Ca4MgAl10C10 [C2/m]
functional: r²SCANh
density: 3.02 g cm⁻³
energy above the lowest-energy combination of other phases: 10 meV per atom

Ni2Si (dinickel silicide) [P-62m]
functional: r²SCAN
density: 7.51 g cm⁻³
energy above the lowest-energy combination of other phases: -42 meV per atom
cohesion energy: 5.18 eV per atom
DOS(EF): 0.30 per eV per atom
measured: Ni2Si (orthorhombic, Pnma): density = 7.4 g/cm³ (298 K)